First-principles data

gaseous NiH2, name: nickel dihydride by B2GP-PLYP-D3(BJ)//ωB97X-D3(BJ) (remark: not checked against measurements; a ground state's spin is unsure) => ionization energy without geometry relaxation 9.84 eV, first adiabatic ionization energy (cation relaxes to a rearranged structure) 6.69 eV, EA_ad 2.33 eV
4H-SiC [P63mc], antimony replacing carbon (SbC), on the 2b site with 4 Si neighbours at a mean 1.88 Å by r²SCAN with HSE06 band edges (remark: may be too deep; the host's gap may be too narrow; only probably shallow; this method missed its lab check) => trap level E_t − E_v (1+/0) 3.03 eV, trap depth E_c − E_t (1+/0) 0.11 eV
H-passivated Si(001)-(2×1) with +3.0% biaxial in-plane strain, reaction BH3(g) + H* → BH2* + H2(g) (exchange with a surface group; the two bonds swap partners) at a surface Si atom, 2.51 nm² cell by r²SCAN+rVV10 (remark: not checked against measurements; a higher saddle may lie on the way; the saddle covers only a later part of the step) => activation barrier from the adsorbed state 0.77 eV, relative energy of the transition state (zero = separated reactants) -0.10 eV, energy barrier of the reverse surface reaction, from adsorbed products 0.06 eV, energetic span of the reaction path, desorption included (largest rise from any state to a later one) 0.77 eV
amorphous SiO2 with 4.1 OH per nm², reaction O-H* + Mo(NtBu)2(NMe2)2 → O-Mo(NtBu)2(NMe2)* + HNMe2 (Mo(NtBu)2(NMe2)2 = bis(tert-butylimido)bis(dimethylamido)molybdenum) at a full inhibitor layer of (dimethylamino)trimethylsilane (bound by SiMe3(NMe2) + H* → SiC3H9* + C2H7N; 2.8 per nm²), 1.45 nm² cell by r²SCAN+rVV10 (remark: not checked against measurements; one patch of a glass that a learned potential made; the slab has a lower form) => ΔE_TS (vs. separated reactants) 1.43 eV, E_a from the adsorbed state 2.10 eV, energy of the adsorbed products relative to the separated reactants 1.38 eV, overall energy change of reaction from isolated reactants to isolated products 0.96 eV